According to AM05, PtLiSi [F-43m] (biaxially strained by +2% in the (001) plane) has a lowest optical phonon at the zone centre (negative if imaginary) of 253.8 cm⁻¹.

According to PET-OMAD-S (machine-learned potential), AgO [P4$_2$/mmc] (biaxially strained by +1.6% in the (001) plane) has a lowest optical phonon at the zone centre (negative if imaginary) of 116.7 cm⁻¹.

According to LDA, Sn$_4$Ge$_2$Se$_3$Te$_3$ [P2/m] has a lowest optical phonon at the zone centre (negative if imaginary) of -81.51 cm⁻¹.

At the MACE-MPA-0 (machine-learned potential) level, Mg2Cd2O3S [P4/mmm] shows a lowest optical phonon at the zone centre (negative if imaginary) of -176.1 cm⁻¹.

According to GGA-PBE, pyrargyrite (Ag3SbS3) [R3c] (at 0.5 GPa) has a lowest optical phonon at the zone centre (negative if imaginary) of 15.76 cm⁻¹, a mean electronic relative permittivity of 9.011 and a long-wavelength refractive index (mean over directions) of 3.002. When Ag3SbS3 (pyrargyrite, R3c) at ambient pressure is measured, the refractive index is 3.1 (at 589 nm).

According to GGA-PBEsol, ThCN [C2/m] (+2% (100) biaxial strain, out-of-plane dimension fixed) has a lowest optical phonon at the zone centre (negative if imaginary) of 92.04 cm⁻¹, a mean electronic relative permittivity of 7.240 and a long-wavelength refractive index (mean over directions) of 2.691.

At the r²SCAN level, rutile GeO$_2$ [P4$_2$/mnm] (+2.4% (001) biaxial strain, out-of-plane dimension fixed) shows a lowest optical phonon at the zone centre (negative if imaginary) of 181.5 cm⁻¹.

According to LDA, RbZnCO$_3$F [P-6m2] has a lowest optical phonon at the zone centre (negative if imaginary) of -391.9 cm⁻¹.

According to LDA, MnI$_2$ [P-3m1] (at p = 4 GPa) (remark: not the ground state) has a lowest optical phonon at the zone centre (negative if imaginary) of 83.95 cm⁻¹.

At the PET-OMAD-S (machine-learned potential) level, InGa$_2$P$_3$ [P3m1] (biaxially strained by -3.6% in the (11-20) plane) shows a lowest optical phonon at the zone centre (negative if imaginary) of 45.11 cm⁻¹.

At the LDA level, CuAlTe$_2$ [P3m1] (biaxially strained by +0.5% in the (0001) plane) shows a lowest optical phonon at the zone centre (negative if imaginary) of 31.74 cm⁻¹.

At the GGA-PBE level, Li$_3$SrGaTe$_4$ [P-43m] shows a lowest optical phonon at the zone centre (negative if imaginary) of 45.34 cm⁻¹ and a birefringence (extraordinary less ordinary index) of 0.000.

According to MACE-MPA-0 (machine-learned potential), WO$_3$ [P-42$_1$m] (uniaxial strain ∥ [110]: +1%) has a lowest optical phonon at the zone centre (negative if imaginary) of 35.51 cm⁻¹.

According to r²SCAN, Cu2GaInO4 [P-3m1] has a lowest optical phonon at the zone centre (negative if imaginary) of 44.10 cm⁻¹.

At the PET-MAD-S 1.6 (machine-learned potential) level, WMoP3N [No. 8] shows a lowest optical phonon at the zone centre (negative if imaginary) of 158.5 cm⁻¹.

According to LDA, Co$_2$RuSi [Fm-3m] (remark: doubtful) has a lowest optical phonon at the zone centre (negative if imaginary) of 78.53 cm⁻¹.

At the PET-OMat-S (machine-learned potential) level, B2 AuMg [Pm-3m] (+3.6% uniaxial strain along [001]) shows a lowest optical phonon at the zone centre (negative if imaginary) of 182.4 cm⁻¹.

At the PET-OMAD-S (machine-learned potential) level, an ultrathin sheet of GeSe (using the GeS cell parameters) shows a lowest optical phonon at the zone centre (negative if imaginary) of 76.54 cm⁻¹.

At the GGA-PBEsol level, an ultrathin sheet of CdPSe$_3$ (biaxially strained in plane by +4%) shows a lowest optical phonon at the zone centre (negative if imaginary) of 18.82 cm⁻¹.

According to GFN1-xTB (tight binding), Al$_7$P$_4$As$_3$ [Cm] has a lowest optical phonon at the zone centre (negative if imaginary) of 64.02 cm⁻¹.

At the GGA-PBEsol level, TiSn$_2$SiO$_8$ [P-1] shows a lowest optical phonon at the zone centre (negative if imaginary) of 66.09 cm⁻¹.

According to SevenNet-0 (machine-learned potential), Ba$_2$TiTaO$_6$ [P4/mmm] (sheared by +3.38% between the [100] and [001] axes) has a lowest optical phonon at the zone centre (negative if imaginary) of 87.37 cm⁻¹.

At the PET-MAD-S 1.6 (machine-learned potential) level, Sn3S2Te [P-3m1] (on the lattice of Pb3S2Te) shows a lowest optical phonon at the zone centre (negative if imaginary) of -101.9 cm⁻¹.

At the LDA level, α-SnO [P4/nmm] (uniaxial strain ∥ [001]: +1.6%) shows a lowest optical phonon at the zone centre (negative if imaginary) of 114.6 cm⁻¹.

According to GGA-PBEsol, LuAl$_2$GaO$_6$ [R3] has a lowest optical phonon at the zone centre (negative if imaginary) of 146.7 cm⁻¹.

According to GGA-PBE, NaLuS2 [R-3m] (+2.4% shear strain between [1-100] and [11-20]) has a lowest optical phonon at the zone centre (negative if imaginary) of 109.4 cm⁻¹.

According to PET-OMat-S (machine-learned potential), RuCoNiSi$_6$ [I4mm] has a lowest optical phonon at the zone centre (negative if imaginary) of 117.0 cm⁻¹.

At the MACE-MPA-0 (machine-learned potential) level, GdYbAl$_2$O$_6$ [P-3m1] shows a lowest optical phonon at the zone centre (negative if imaginary) of 66.49 cm⁻¹.

At the PBE+D3(BJ) level, WMoS$_4$ [Pm] (biaxially strained by +1% in the (001) plane) shows a lowest optical phonon at the zone centre (negative if imaginary) of 145.7 cm⁻¹, a mean electronic relative permittivity of 12.59 and a long-wavelength refractive index (mean over directions) of 3.548.

At the GGA-PBEsol level, NaSbOSe [R3m] shows a lowest optical phonon at the zone centre (negative if imaginary) of -80.39 cm⁻¹.

At the PBE+D3(BJ) level, CdCl2 [P-3m1] shows a lowest optical phonon at the zone centre (negative if imaginary) of 127.8 cm⁻¹, a mean electronic relative permittivity of 3.486 and a long-wavelength refractive index (mean over directions) of 1.867. Experiment gives CdCl2 (R-3m) a refractive index of 1.85 (at 589 nm, middle principal value).

At the GFN1-xTB (tight binding) level, InAlPAs [R3m] (+2% (0001) biaxial strain, out-of-plane dimension fixed) shows a lowest optical phonon at the zone centre (negative if imaginary) of 30.14 cm⁻¹.